Ga6P2AsSb3 (space group P1) by optB88-vdW → computed E_gap (HOMO-LUMO) 0.092 eV
Ga2Os (space group Fddd) by WC (remark: doubtful: it includes the strain energy of another functional's geometry) → ΔEf -0.19 eV atom⁻¹
ThSe2Cl2 (space group C2/m) by HSE06+D3(BJ) → computed largest gap near EF 1.845 eV, computed E_gap (HOMO-LUMO) 1.845 eV
NiPdCaP2, thin film exposing the (100) face, around 8 Å in thickness by HSE → electronic DOS in a window of about ±0.2 eV centered on the Fermi energy 0.295 states/eV per atom
CaRhGe2 (space group C2/m), Ru substituting for Rh, 1 in 8 by HSE → substitution energy 1.15 eV
Al3Ga8 (100) (space group C2/m), 12.8-Å-thick slab by r²SCAN (remark: doubtful) → average nearest-neighbor distance 2.751 angstrom, minimum atomic pair distance r_min 2.696 angstrom
Ta2Ru3Co3 (space group Pmm2) by r2SCAN+rVV10 → electronic DOS in a window of about ±0.4 eV centered on the Fermi energy 1.032 states/eV per atom
SnPd7P2Te2 (space group I4/mmm), substitutional As on the Te site (AsTe), site fraction 1/4 by r²SCAN → substitution energy 0.62 eV
IrNiSi (space group F-43m), (110) surface, 11.5 Å film by v2-sregTM → electronic DOS in a window of about ±0.2 eV centered on the Fermi energy 0.573 states/eV per atom
2H-NiBaO3 (11-20), 8.4-Å-thick slab by optB88-vdW → E_vac − E_VBM 4.76 eV
RhMnSi (space group Pnma) by GGA-PBEsol → electronic DOS in a window of about ±0.4 eV centered on the Fermi energy 0.585 states/eV per atom, spin polarization near EF -28.30 %, maximum spin magnetic moment on a single atom 3.225 μ_B
BaSrCl4 (space group R-3m) by r²SCAN → ΔEf -2.88 eV atom⁻¹
CoTe2 (space group C2/m), (110) surface, 10.0 Å film by GGA-PBEsol → electronic DOS in a window of about ±0.2 eV centered on the Fermi energy 0.647 states/eV per atom
CuIr7 (space group Fm-3m), neutral Ir antisite on the Cu site (IrCu), supercell of 32 atoms, under iridium-rich conditions by MACE-MPA-0 (machine-learned potential) → defect formation energy -0.17 eV
TaScS4 (space group P2/m), isolated sheet, 3 layers thick by r2SCAN-L → E_vac − E_VBM 6.21 eV
ScGeSe (space group P4/nmm) by r2SCAN+rVV10 → mean atomic volume 19.4 Å^3/atom
RhMo2Ta3 (010) (space group Cmmm), 13.4-Å-thick slab by r²SCAN → average nearest-neighbor distance 2.712 angstrom, film thickness t from the outermost nuclear positions 11.10 angstrom, minimum atomic pair distance r_min 2.671 angstrom
Ni3CuAl4 (space group Im-3m), Cd substituting for Al, 1 in 16 by GGA-PBEsol (remark: doubtful) → substitution energy 1.47 eV
IrCoCuAl (space group F-43m) by HSE03 → computed bandgap 0.00 eV
Ga3PdPt4Sr2 (space group P-4m2), neutral Pt monovacancy (VPt) (site 3 of 3), 30 atoms per supercell by r²SCAN → electronic DOS in a window of about ±0.4 eV centered on the Fermi energy 0.416 states/eV per atom
CdRb2F4 (space group I4/mmm) by r2SCAN+rVV10 → computed minimum direct energy gap 5.669 eV
Zr2Sn (space group I4/mcm), (101) surface, 4.4 Å film by optB88-vdW → work function Φ 3.67 eV
Mo4TaSe10 (space group P1), isolated sheet, layer count 1 by rev-vdW-DF2 → work function Φ 5.55 eV
Zr2Ti3NbN6 (space group Pmm2) by GGA-PBEsol → electronic DOS in a window of about ±0.4 eV centered on the Fermi energy 0.411 states/eV per atom